DFT results

Compound; Space group; Functional; Remark; ΔHf [eV per atom]
YZrTi2P2; I4mm, no. 107; PET-OMat-S (machine-learned potential); -; -1.12
Zr8In; I4/mmm, no. 139; DFT (r2SCAN); -; -0.11
La2Au2Zn4InGa; C222, no. 21; optB86b-vdW; doubtful: it includes the strain energy of another functional's geometry; -0.48
LaLiAuAg; R3m, no. 160; DFT (r2SCAN); -; -0.40
In2GaAlAs4; P3m1, no. 156; DFT (LDA); doubtful: it includes the strain energy of another functional's geometry; -0.26
RhNiCu; P3m1, no. 156; DFT (PBEsol); -; 0.07
Mo4Cu; I4/m, no. 87; DFT (PBEsol); -; 0.23
MnPt4; I4/m; mBEEF; not the ground state; -0.34